Simulation summary

With r2SCAN-D4//ωB97X-D3(BJ), we obtain for gaseous C6H6 (name: benzene) an IE_ad of 9.02 eV.

With LAK on r2SCAN geometries, we obtain for an O atom (bonded to 2 In and 2 Zn at 1.91 to 2.31 Å) in amorphous InGaZnO4 quenched at 270 K/ps (defect-free, quenched sample 7) (remark: such values missed their lab check; a learned potential made the glass) a nuclear quadrupole coupling constant C_Q of ¹⁷O of -3.11 MHz.

With RPBE//r2SCAN+rVV10, we obtain for the etch step (*Si)SiH2(OH) + H(g) → *Si• + SiH3(OH)(g) (H• breaking the last Si-Si back bond) on Si(111) with a monolayer of H (one on each outermost Si atom) (1.15 nm² cell) (remark: r2SCAN+rVV10 missed its lab check on barriers; a state may be no true minimum; no saddle was found; semilocal DFT tends to lower or remove radicals' barriers) a ΔE_overall (maximum of later-state minus earlier-state energy, incl. desorption) of 0.00 eV.

Calculations on the gas-phase dissociative ionization e⁻ + GaMe2(iBu) → GaMe2⁺ + iBu + 2 e⁻ with r2SCAN-D4//ωB97X-D3(BJ) (remark: not checked against measurements) yield a thermodynamic energy threshold E_thr at 0 K of 8.84 eV.

With LAK on r2SCAN+rVV10 geometries, we obtain for 2H-WS2 (space group P63/mmc) with Nb replacing 4.17% of the W atoms (7.7×10²⁰ cm⁻³) (bulk layered crystal, periodic array of neutral dopants, at the undoped r2SCAN+rVV10 lattice, no spin-orbit coupling) (remark: not checked against measurements) a dopant-induced VB edge shift (host-core reference) of 0.087 eV, an unfolded spectral weight of the valence band maximum of 97 %, a Nb contribution to the valence band maximum of 3.8 %, a doping-induced conduction band edge shift (aligned at the host cores) of 0.035 eV, a CBM spectral weight of 97 % and a percentage contribution of niobium to the conduction band minimum (CBM) of 1.0 %.

Calculations on a Cl atom (bonded to Mo, and to Hf of the surface; one of 2 alike) of intact adsorbed MoO2Cl2 on pristine monoclinic HfO2(-111) (coverage 0.76 per nm²) with r2SCAN+rVV10 yield a r(Cl-Mo) of 2.53 Å, a bond length between adsorbate Cl and surface Hf of 2.58 Å and a z − z(top heavy atom of the adsorbate-free surface) of 1.6 Å.

Calculations on OH-terminated MgO(111) (initial bridging hydroxyl density 13.1 nm⁻²) with HF adsorbed at a coverage of 8.7 nm⁻² (0.92 nm² cell) with r2SCAN+rVV10 (remark: a rebuilt layer, which a real surface needn't reach; from a provisional projection) yield an arithmetic mean of the F-Mg ICOHP over added F atoms bonded to 3 Mg of -1.26 eV and an avg. F-Mg bond order from ICOBI, added F on 3 Mg of 0.10.

With r2SCAN-D4/SMD//B3LYP-D4 with no outer waters, we obtain for the aqueous equilibrium [TaCl5(H2O)] + Cl⁻ ⇌ [TaCl6]⁻ + H2O (remark: the same calculation in ωB97M-V/SMD missed its lab check; the method's mean absolute error on like measurements is 8.8 log units) a log K for binding at 25 °C of 11.5.

With HSE06 hybrid DFT, we obtain for CaIrIn4 [Pmma] (r2SCAN structure, axes b < c < a) a Sharvin conductance per unit area through the (001) plane of 0.207 ×10¹⁵ S/m², a Sharvin conductance per unit area through the (100) plane of 0.199 ×10¹⁵ S/m², a Sharvin conductance per unit area through the (010) plane of 0.314 ×10¹⁵ S/m², a Sharvin conductance per unit area through the (110) plane of 0.297 ×10¹⁵ S/m², a Sharvin conductance per unit area through the (101) plane of 0.214 ×10¹⁵ S/m² and a Sharvin conductance per unit area through the (011) plane of 0.301 ×10¹⁵ S/m².

With r2SCAN + transition-state theory, we obtain for V_O defect in amorphous In-Ga-Zn oxide, In/Ga/Zn = 2/1/2 (161-atom sample no. 3) (remark: a learned potential made the glass; not checked against measurements) a lg(D / cm² s⁻¹) at 100 °C for q = +2 of -19.9, a lg(D / cm² s⁻¹) at 200 °C for q = +2 of -16.2, a lg(D / cm² s⁻¹) at 300 °C for q = +2 of -13.7 and a lg(D / cm² s⁻¹) at 400 °C for q = +2 of -12.1.

With HSE06 hybrid DFT, we obtain for wurtzite AlN with silicon substituted on 18.8% of cation sites and a compensating cation-vacancy concentration of 6.25% of cation sites (stress-free, one quasi-random Al36Si9N48 cell) (remark: not checked against measurements) an a of 3.077 Å and a cell length c of 4.937 Å.

With transition-state theory on optB88-vdW//r2SCAN+rVV10 (no better than guessing on published processes), we obtain for the initial uptake of tetrakis(tert-butoxo)hafnium with no inhibitor on bare Cu(111) as against amorphous Al2O3 with 7.2 × 10¹⁴ OH/cm² (precursor at 10 Pa) (remark: r2SCAN+rVV10 missed its lab check on sticking probabilities; first steps on ideal surfaces, not a film's selectivity; one patch of a glass that a learned potential made; the slab has a lower form; this approach missed its lab check on selectivity; uptake on Al2O3 is rough) a log10 of the uptake rate ratio of Cu(111) to Al2O3 at 150 °C of -0.5.

With optB88-vdW//rev-vdW-DF2, we obtain for the surface reaction AlH3Cl* + TaCl4* ⟶ TaHCl4* + AlH2Cl* on the Al-terminated Al3Ta(110) slab (remark: the same calculation in rev-vdW-DF2 missed its lab check; the program warned about an electronic state; a lower path, on which other bonds change too, may exist) an activation barrier with respect to the separately adsorbed reactants of 0.91 eV.

With RPBE on rescaled r2SCAN geometries, we obtain for the Co_Al + O_i defect complex in Al (aluminium) [Fm-3m] (108-site supercell, 2.10 Å apart, sharing no host neighbours, O beside 3 Al) (remark: not checked against measurements; takes r2SCAN's k-mesh correction, which is too large for this functional; too high if the lone guest has a lower state with a moment) an Eb (positive if bound) of -0.315 eV.

Calculations on gaseous MnCl2⁺ (quintet, cation of: manganese dichloride) with ωB97M-V//ωB97X-D3(BJ) yield a relative electronic energy of the septet state (quintet = 0) of 0.46 eV.

Calculations on an O atom (in C5H14InO; bonded to H, C and In; accepting an H bond from O, donating an H bond to O) of reacted InMe2(OiPr) (turned into C5H14InO (with H from the slab, on O)) on (101) surface of α-cristobalite SiO2 with a single-silanol density of 4.9 nm⁻² (coverage 0.61 per nm²) with r2SCAN+rVV10 (remark: other products may be lower) yield a r(O-H) of 0.99 Å, a r(O-C) of 1.46 Å, a r(O-In) of 2.35 Å, a H···A hydrogen-bond length (accepted from O) of 1.88 Å, a H-bond distance between its own H and the accepting O atom of 1.78 Å and a z − z(top heavy atom of the adsorbate-free surface) of 1.4 Å.